First-principles data

r2SCAN+rVV10 predicts that Cl-covered Ag(111) at a coverage of 4.6 Cl atoms/nm², starting from the clean surface (0.86 nm² supercell) (remark: from a provisional projection) has a mean Cl-Ag ICOHP (added Cl bonded to 3 Ag, in an hcp hollow) of -0.94 eV and a mean Cl-Ag bond order ICOBI (added Cl bonded to 3 Ag, in an hcp hollow) of 0.15.